Simulation summary

compound; symmetry; system; functional; surface formation energy [J/m^2]
RuSb2O6; P42/mnm; (101) surface; r2SCAN; 0.54